Simulation summary

r2SCAN run on Mg2Ag3Cd3 (P-6m2), -0.8% uniaxial strain along [1-100] finished: lattice constant a = 6.005 Å, lattice constant c = 4.802 Å, density = 7.812 g/cm³, mean distance to the nearest neighbour = 2.959 Å, shortest distance from Mg to its first shell of neighbours = 2.952 Å, longest distance from Mg to its first shell of neighbours = 3.028 Å
AM05 run on CuAuNiSn2 (P3m1, trigonal) finished: formation energy = -0.09 eV per atom